{"compound": "AlPSe4", "space_group": "P-42c, tetragonal", "system": "p-type transport", "method": "HSE06+SOC", "Seebeck coefficient (1e+18 cm⁻³ doping, 600 K) [μV K⁻¹]": 605, "Seebeck coefficient (1e+19 cm⁻³ doping, 600 K) [μV K⁻¹]": 408, "Seebeck coefficient (1e+20 cm⁻³ doping, 600 K) [μV K⁻¹]": 226, "Seebeck coefficient (1e+21 cm⁻³ doping, 600 K) [μV K⁻¹]": 102}
{"compound": "Ag2CdSnS4 (silver cadmium tin sulfide)", "space_group": "Pm, monoclinic", "system": "p-type transport", "method": "HSE06+SOC", "Seebeck coefficient (1e+18 cm⁻³ doping, 600 K) [μV K⁻¹]": 190, "Seebeck coefficient (1e+19 cm⁻³ doping, 600 K) [μV K⁻¹]": 401, "Seebeck coefficient (1e+20 cm⁻³ doping, 600 K) [μV K⁻¹]": 223, "Seebeck coefficient (1e+21 cm⁻³ doping, 600 K) [μV K⁻¹]": 93}
{"compound": "LaAuSb2", "space_group": "P4/nmm", "system": "holes", "method": "HSE06+SOC", "Seebeck coefficient (1e+18 cm⁻³ doping, 600 K) [μV K⁻¹]": -21, "Seebeck coefficient (1e+19 cm⁻³ doping, 600 K) [μV K⁻¹]": -21, "Seebeck coefficient (1e+20 cm⁻³ doping, 600 K) [μV K⁻¹]": -23}
{"compound": "Bi2B8O15 (bismuth octaborate)", "space_group": "P-1, triclinic", "system": "negative charge carriers (e⁻)", "method": "HSE06+SOC", "remark": "The electrons are so heavy that they may hop rather than move in bands, which the calculation assumes", "Seebeck coefficient (1e+18 cm⁻³ doping, 600 K) [μV K⁻¹]": -743, "Seebeck coefficient (1e+19 cm⁻³ doping, 600 K) [μV K⁻¹]": -544, "Seebeck coefficient (1e+20 cm⁻³ doping, 600 K) [μV K⁻¹]": -346, "Seebeck coefficient (1e+21 cm⁻³ doping, 600 K) [μV K⁻¹]": -149}